Computed values

compound  space group  system  functional  remark  ⁹¹Zr dipolar hyperfine term T (A∥ = a_iso + 2T) [MHz]
monoclinic ZrO2  P21/c  Sr on Zr's site next to a vacancy of O, charge +1, spin 1/2, on the O site with 3 Zr at a mean 2.09 Å, about C1 symmetry, nucleus: Zr with 7 O at 2.04 to 2.19 Å, 2.17 Å from the atom with the most spin  DD-PBE0 on HSE06 geometries  this charge is never the stable one; the isotropic part lacks core polarization  -0.74
ordered Hf0.5Zr0.5O2  Pc  Y_Zr–C_O center, polar orthorhombic phase, Hf and Zr in alternate (001) planes, charge 0, spin 1/2, on the O site with 2 Hf and 1 Zr at a mean 2.11 Å, about C1 symmetry, nucleus: Zr with 7 O at 2.00 to 2.27 Å and 1 C at 2.73 Å, 2.73 Å from the atom with the most spin  r2SCAN on HSE06 geometries  this charge is never the stable one; the isotropic part lacks core polarization; in a test radical the isotropic part was over 25% off the all-electron value  -0.96